DFT-r2SCAN run on amorphous Ga-Zn oxide (Ga:Zn = 2:1), Ga atom (bonded to 4 O; 3.12 Å from the defect) at an O vacancy holding one H (charge +1; as H on metal; the missing O was bonded to 2 Ga and 1 Zn; nearest metals Zn at 1.9 Å, Ga at 2.0 Å, Ga at 2.5 Å, Ga at 3.1 Å and Ga at 3.2 Å) (remark: not checked against measurements; a learned potential made the glass; without the cell's charged background, about 0.2 eV higher per unit of positive charge; with the core hole its sign may differ) finished: Ga 1s BE shift (initial state only) vs. mean Ga BE of the defect-free film = 0.42 eV, Ga 1s binding energy shift without final-state effects, relative to the same atom in the absence of the defect = 0.22 eV